[DFT (r2SCAN)] BaCu in Pnma (remark: doubtful: it includes the strain energy of another functional's geometry): enthalpy of formation = 0.02 eV atom⁻¹
[HSE12] CaLa2CoO6 in R-3: magnetic moment per atom = 0.10 μB/atom
[DFT (r2SCAN)] MgHg2ZnTe4 in P-4m2, -0.5% uniaxial strain along [001]: harmonic average of the effective mass of holes over crystal directions = 0.163 m_0, strain energy = 0.068 meV atom⁻¹, tension-positive uniaxial stress = -0.131 GPa
[hybrid DFT (HSE06)] CdZn3S2Se2 in Pmm2: B0 = 64 GPa